Task: estimate the r2SCAN+U result for Sr₅Ca₃Mn₇TiO₂₄ in Cm, monoclinic.
Answer: electric field gradient (EFG) Vzz at titanium nuclei -0.51 ×10²¹ V/m², (Vxx − Vyy)/Vzz at the Ti site 0.96, Ti quadrupolar coupling magnitude 3.04 MHz and position of the highest-frequency peak in the titanium NQR spectrum 0.587 MHz

Task: estimate the r2SCAN+U result for MgCrSF₅ in P1, triclinic.
Answer: average volume per atom 18.1 Å^3/atom